Computed values

Within ωB97X-D3(BJ), gaseous Ge(GeH3)Cl3⁺ (doublet, cation of: trichloro(germyl)germane) is found to have a central Ge partial charge (Hirshfeld) of 0.44 e, a Hirshfeld charge on the germyl ligand of 0.49 e, a partial charge per Cl atom (Hirshfeld) of 0.03 e, a Hirshfeld spin population on the central Ge atom of 0.25, a Hirshfeld spin population on the germyl ligand of 0.41 and a Hirshfeld spin density on each chlorine atom of 0.11.
the metathesis reaction IrF₆ + Zn(C₂H₅)₂ → Ir(C₂H₅)F₅ + Zn(C₂H₅)F in the gas phase was studied in transition-state theory with Eckart tunneling on ωB97M-V//ωB97X-D3(BJ) (remark: not checked against measurements; in ωB97M-V at 300 °C it's limited by collisions, so only an upper bound; one step's saddle wasn't found in DFT; overstated, as the saddle lies below the reactants; the pair may be trapped as a complex; strong spin-orbit coupling is left out), where its log₁₀ reaction probability per collision (100 °C, high-pressure limit) equals 0.0, its log₁₀ reaction probability per collision (200 °C, high-pressure limit) equals 0.0, its log₁₀ reaction probability per collision (300 °C, high-pressure limit) equals 0.0 and its log₁₀ reaction probability per collision (400 °C, high-pressure limit) equals 0.0.
Au single atom on free-standing 1L 1T-PtSe₂ with one V_Pt (transition state for permeation through the layer) was studied in r2SCAN+rVV10 (remark: the spin state depends on the k-mesh), where its Hirshfeld spin moment of Au equals 0.17 Bohr magnetons and its total spin moment of the cell equals 1 Bohr magnetons.
Within ωB97X-D3(BJ), the gas-phase Co(CH₂CHCH₂)(CO)₂ + SiH₂Cl₂ → Co(CH₂CHCH₂)(SiH₂Cl)Cl(CO)₂ oxidative addition transition state (singlet PES) is found to have an imaginary-mode wavenumber (magnitude) of 106 cm^-1 and a Hirshfeld group charge Q of the atoms originating from the first reactant of 0.06 e.
Within DLPNO-CCSD(T)/CBS//B3LYP-D4 plus ωB97M-V/SMD solvation, aqueous-phase acidic hydrolysis of the silicon–nitrogen bond by H₃O⁺ in silicon nitride modeled as the SiF₃-N(SiH₃)₂ cluster (with 3 extra explicit water molecules and 1 M etchant, via an associative route) (remark: this method missed its lab check) is found to have a G(TS4) − G(separated reactants) for Si-N cleavage at 25 °C of 47.8 kJ mol⁻¹ and a ΔG(separated reactants → product complex) at 25 °C of 5.9 kJ mol⁻¹.
Within harmonic transition-state theory on r2SCAN+rVV10//rev-vdW-DF2, CH₃OH* → CH₂OH* + H* on Rh(111) precovered with 3.0 CH₂CHCH₂/nm² (surface cell area 1.01 nm²) (remark: the same calculation in rev-vdW-DF2 missed its lab check on clean surfaces' barriers; any barrier to entering the layer is left out; the slab's lower magnetic state isn't used) is found to have a decadic logarithm of the reactive sticking coefficient at 300 °C in the absence of blocking by the layer of -2.9.
a free-standing (111) slab of polar orthorhombic (Pca21) Hf₀.₅Zr₀.₅O₂ with 5 cation layers (polarized along c, alternating planes of hafnium and zirconium, F⁻ attached to the positive face and fluorine substituted for oxygen on the negative face, 2 of each per 45 Å²) was studied in one-shot HSE06 on r2SCAN+rVV10 orbitals and geometries (remark: not checked against measurements; it may have no barrier to the lower form; only metastable; the k-mesh can miss a band edge), where its bulk-referenced electron affinity (positive polarization face) equals 1.69 eV and its depth of the bulk conduction band minimum below the vacuum level of the negative polar face equals 1.56 eV.
gaseous Ru(acac)3⁺ (triplet, cation of: tris(acetylacetonato)ruthenium) was studied in ωB97X-D3(BJ), where its Hirshfeld atomic charge of Ru equals 0.76 e, its least positive Hirshfeld charge on one acetylacetonato ligand equals 0.07 e, its most positive Hirshfeld charge on one acetylacetonato ligand equals 0.08 e, its Hirshfeld atomic spin population of ruthenium equals 1.44, its lowest Hirshfeld spin population on one acetylacetonato ligand equals 0.17 and its highest Hirshfeld spin population on one acetylacetonato ligand equals 0.21.
The band of the bend of SiH bonded to three Si (4 modes per cell) at the reacting site before the step N-H* + MoO2Cl2 → N-MoO2Cl* + HCl on dimerized Si(100)-(2×1) slab with one Si–NH₂ and one Si–H bond per dimer (all Si–NH₂ on the same side of the row) (cell area 1.2 nm²) was studied in r2SCAN+rVV10, where its intensity-weighted ⟨ν̃_harm⟩ equals 619 cm^-1 and its ω_harm (D in place of H) equals 458 cm^-1.
the formation of Mo(HF)NF* from Mo(NH)F₂* on the Mo/N-terminated (001) surface of β-Mo₂N was studied in r2SCAN+rVV10//rev-vdW-DF2 (remark: this method puts whole depositions too far uphill), where its ΔE_r (each adsorbed species calculated separately) equals 1.88 eV.
Within r2SCAN ΔSCF, a W atom (bonded to 4 O at 1.95 to 2.09 Å and 3 W at 2.67 to 3.29 Å; bonded to the added O; in the electrode's outer plane that the polarization points away from) at interstitial O (in the electrode's outer plane that the polarization points away from) in a stack of W(001)/Hf₀.₅Zr₀.₅O₂ (orthorhombic)/W(001) + 6.0 O/nm² (remark: atoms' shifts narrowly missed their lab check; one small model of the interface; the stack has a lower, rebuilt form) is found to have a W 4f binding energy shift with respect to the same atom without the defect of 0.80 eV.
An O atom (bonded to 2 In and 2 Zn; 3.12 Å from the defect) at interstitial H (charge +1; as a hydroxyl; nearest metals Ga at 2.3 Å, Zn at 2.4 Å, Zn at 2.6 Å, In at 2.8 Å and In at 2.8 Å) in amorphous InGaZnO4 was studied in LAK on r2SCAN geometries (remark: such values missed their lab check; a learned potential made the glass; includes a lasting rearrangement of the glass; the sign means little, as η is near 1), where its oxygen-17 quadrupolar coupling C_Q equals 3.21 MHz.
a 5-atom ruthenium cluster supported on monolayer HfS₂ in the 1T phase (lowest-energy isomer identified, without surface reaction) was studied in r2SCAN+rVV10 (remark: this method missed its lab check; a much lower form may have been missed; a larger cell may hold a lower, longer shape; rests on an intact structure that is metastable against reacting with the surface), where its fragmentation energy into adsorbed clusters of 3 and 2 atoms equals 0.90 eV.
vacancy-compensated 12.5 cation% La-doped ZrO₂ in the polar Pca21 structure (3.12% of O sites vacant, dopants grouped on neighbouring cation sites) (at zero stress, Zr₂₈La₄O₆₂ supercell without domain walls, tensor axes: 1 long axis, 3 along P (P = 0 in fluorite)) was studied in r²SCAN (remark: not checked against measurements; the polar phase is strongly distorted; uncertain, as one strain is very soft), where its piezoelectric strain constant d33 equals 122.7 pm/V, its piezoelectric strain constant d31 equals 268.2 pm/V, its piezoelectric strain constant d32 equals -218.0 pm/V, its piezoelectric strain constant d15 equals 508.2 pm/V and its piezoelectric strain constant d24 equals 97.9 pm/V.
Within optB86b-vdW on r2SCAN geometries, interstitial Li diffusion in dititanium nitride (#136) (remark: not checked against measurements) is found to have a formation energy of the highest transition state for Li migration, referenced to bulk Li of 3.40 eV.
the reaction Cu(acac)2* → Cu(acac)* + acac* on Cu(111) (acac: acetylacetonate) was studied in rev-vdW-DF2 (remark: this method puts whole depositions too far uphill), where its ΔE_r (each adsorbed species calculated separately) equals -0.04 eV.